formula, symmetry, case, theory, remark, "change in relaxed cleavage energy per hafnium atom (energy of segregation from the crystal to the cleaved surface, negative means embrittlement) [eV]", "change in relaxed work of separation ΔW_sep/W_sep,0 relative to the pure crystal [%]"
Cu, #225, "(111) cleavage through a layer of substitutional Hf on Cu sites, Hf areal density 4.52 nm⁻², i.e. 1 per 4 in-plane primitive cells, uncharged cell, interlayer spacing 2.06 Å at the cut", PBEsol on rescaled r2SCAN geometries, the same calculation in r2SCAN missed its lab check, -0.47, -10.4